Simulation summary

## polar orthorhombic (Pca21) ZrO2 with Sr on 6.25% of the cation sites and compensating vacancies on 3.12% of the O sites, clamped to the polar phase's (001) plane at +2% biaxial strain, in its own lowest orientation, one quasi-random Zr30Sr2O62 cell
DFT-LDA results
remark: not checked against measurements
total energy difference with respect to the Pca2_1 ferroelectric film: -17.3 meV per formula unit

## interstitial H near the interface of SiO2 on relaxed Si0.25Ge0.75(001), depth 8.7 Å in Si0.25Ge0.75 from interface 1, 1 Ge + 1 Si neighbours for q = +1, 1 Si for q = -1
TASK results
remark: one site in one model; its depth differs with its charge; the same calculation in HSE06 missed its lab check
U_eff (q = 0): -0.27 eV

## tetragonal SrTiO3(001) (clean, SrO-terminated), etch step CF3I(g) → CF3 (on 1 O and 2 Sr) + I (on 2 Sr), with the surface's Ti-O, Sr-O and Sr-O parted (CF3I breaking its C-I bond), periodic surface cell, 1.21 nm² in area
transition-state theory on HSE06-D3(BJ)//r²SCAN+rVV10 results
remark: not checked against measurements
log10 of the reaction rate per free site (s⁻¹) from the gas at 1 Torr and 250 °C: -7.5
log10 of the reaction rate per free site (s⁻¹) from the gas at 1 Torr and 600 °C: -3.6
log10 of the kinetic constant in s⁻¹ for the adsorbed molecule passing over the barrier at 25 °C: -20.6
log10 of the kinetic constant in s⁻¹ for the adsorbed molecule passing over the barrier at 250 °C: -6.2
log10 of the kinetic constant in s⁻¹ for the adsorbed molecule passing over the barrier at 600 °C: 1.4

## amorphous gallium-zinc oxide (2:1 Ga:Zn), O atom (bonded to 2 Ga and 1 Zn; to 3 Ga and 1 Zn without the defect; 2.32 Å from the defect) at an O vacancy holding one H (charge -1; as H on metal; the missing O was bonded to 3 Ga; nearest metals Ga at 1.2 Å, Ga at 1.8 Å, Ga at 2.8 Å, Ga at 2.9 Å and Zn at 3.5 Å)
r2SCAN meta-GGA results
remark: such values missed their lab check; a learned potential made the glass; metals trap two of the electrons
C_Q(¹⁷O): 4.83 MHz
ηQ: 0.60

## CH3CH2CH surface species on tetragonal MoSi2(110) with Mo and Si in the outermost layer
RPBE//rev-vdW-DF2 results
remark: the same calculation in rev-vdW-DF2 missed its lab check
E_f (vs. CH4(g), H2(g)): 2.76 eV

## GeSe2 in the amorphous state, reaction Se-Se + CH3OH → Se-OCH3 + H-Se of one molecule with one Se-Se bond, at one 2.38 Å bond picked for a low transition state, with the attacked Se bonded to 1 Ge and 1 Se, and the leaving Se to 1 Ge and 1 Se at an angle of 96° to the bond
r²SCAN+rVV10 results
remark: a learned potential made the glass; a higher saddle may lie on the way
theoretical HOMO–LUMO gap of the transition-state cell at Γ: 1.26 eV

## amorphous indium-gallium oxide (1:1 In:Ga), In atom (bonded to 4 O and 1 H; to 5 O without the defect; 2.10 Å from the defect) at an O vacancy holding one H (charge +1; as H on metal; the missing O was bonded to 3 In and 1 Ga; nearest metals In at 2.0 Å, In at 2.1 Å, Ga at 2.4 Å, In at 2.6 Å and In at 3.8 Å)
r2SCAN meta-GGA results
remark: such values missed their lab check, which had only other elements; a learned potential made the glass
¹¹⁵In NMR quadrupolar coupling parameter C_Q: -223 MHz
ηQ: 0.83

## C (Fd-3m), interstitial C next to interstitial H, net spin 1 μB at charge 0 and 0 μB at charge -1
DD-r²SCAN results
offset ΔQ of the potential energy curve minima for charge states 0 and -1: 0.25 amu^½ Å
largest shift in atomic position between the relaxed 0 and -1 charge states: 0.02 Å

## In-Ga-Zn oxide (amorphous, 10:1:1 metal atomic ratio), O atom (of a hydroxyl; neighbours Zn at 2.00 Å (which has 5 O), In at 2.26 Å (6 O), In at 2.33 Å (6 O); H at 0.979 Å; 0.98 Å from the defect) at an O vacancy holding two H (charge +2; as one H on metal and a hydroxyl; the missing O was bonded to 3 In and 1 Ga; nearest metals Ga at 1.8 Å, In at 2.2 Å, In at 2.5 Å, In at 2.8 Å and In at 3.6 Å)
LAK on r²SCAN geometries results
remark: such values missed their lab check; a learned potential made the glass; includes a lasting rearrangement of the glass
C_Q(¹⁷O): -6.63 MHz
ηQ: 0.04

## adsorbed Al(CH3CH(CH2)CH3)3 on the aluminum-terminated (10-11) surface of Ni2Al3
r²SCAN+rVV10//rev-vdW-DF2 results
remark: the same calculation in rev-vdW-DF2 missed its lab check; some starts fell apart, so it may be short-lived
adsorption energy (negative values indicate binding): -1.59 eV
formation energy relative to Al(s), CH4(g) and H2(g): 7.17 eV

## Ti (P63/mmc), kink in the alternating A- and B-type close-packed steps on the (0001) surface, averaged over titanium atoms having 10 neighbors within a 3.41 Å radius and over type A and type B step edges, from high-index (-1 3 -2 18) without reconstruction, 7.2 Å between kinks, terraces of width 9.0 Å
DFT (PBEsol) results
outward displacement from the bulk position normal to the vicinal surface: -0.11 Å
average change from bulk in the lengths of bonds to neighboring atoms: -1.3 %
εd − EF (occupied states only): -1.15 eV

## TiAlN2 (I41/amd), vanadium at the aluminum position, alloy with ordered site occupancies
PBEsol on r²SCAN geometries results
remark: not checked against measurements
V impurity formation energy, referenced to bulk V and bulk Al: -0.58 eV

## amorphous indium-zinc oxide (5:1 In:Zn), O atom (bonded to 3 In and 1 Zn; 3.14 Å from the defect) at interstitial H (charge +1; as a hydroxyl; nearest metals Zn at 2.4 Å, In at 2.6 Å, In at 2.7 Å, In at 2.8 Å and Zn at 2.8 Å)
LAK on r²SCAN geometries results
remark: such values missed their lab check; a learned potential made the glass
C_Q(¹⁷O): 2.24 MHz

## InGaZnO4 in the amorphous state, reaction In-O + HCl → In-Cl + H-O of one molecule with one In-O bond, typical In–O bond of 2.15 Å, with 5 O around the attacked In and 1 Ga, 1 Zn and 2 In on the leaving O, at angles of 105°, 106° and 120° to the bond
PBE0-D3(BJ) on r²SCAN+rVV10 geometries results
remark: a learned potential made the glass; the molecule falls apart with no barrier
theoretical supercell band gap at Γ in the product state: 3.36 eV

## amorphous indium-zinc oxide (2:1 In:Zn), O atom (bonded to 3 In and 1 Zn; 2.73 Å from the defect) at an O vacancy holding one H (charge -1; as H on metal; the missing O was bonded to 3 In; nearest metals In at 1.8 Å, In at 2.1 Å, In at 2.7 Å, In at 3.5 Å and In at 3.6 Å)
r2SCAN meta-GGA results
remark: such values missed their lab check; a learned potential made the glass; it may ionize in a larger cell; metals trap two of the electrons, and in HSE06 such forms are almost never as stable as charge +1
C_Q(¹⁷O): -2.10 MHz
ηQ: 0.63

## Ni(PF3)4* → Ni(PF3)3* + PF3* on N(CH3)2-precovered (2.6 nm⁻²) Ni/Si-terminated NiSi(111), slab area 1.54 × 10⁻¹⁴ cm² per cell
RPBE//rev-vdW-DF2 results
remark: no saddle was found on the path; the reactant is unbound in this method, so this means little
energy barrier of the proposed pathway from the adsorbed reactant: 1.54 eV